DFT results

| compound | space group | system | theory | electron band mass [m_e] |
|---|---|---|---|---|
| InGaSe2 | P-3m1, no. 164 | nanosheet, 2 layers | PBE+D3(BJ) | 0.15 |